DFT results

formula & system & method & remark & nuclear quadrupole coupling constant C_Q of ²H [MHz] & η (EFG) \\
\hline
InGaZnO4 (amorphous, low density, 5.24 g/cm³) & H atom (of a hydroxyl; nearest O at 0.969 and 2.25 Å; its O has Ga at 1.88 Å (which has 4 O), In at 2.18 Å (6 O)) at interstitial H (charge +1; as a hydroxyl; nearest metals Ga at 2.4 Å, In at 2.6 Å, Zn at 2.7 Å, Ga at 2.9 Å and Zn at 3.4 Å) & r2SCAN & such values missed their lab check, which had only other elements; a learned potential made the glass & 0.288 & 0.06 \\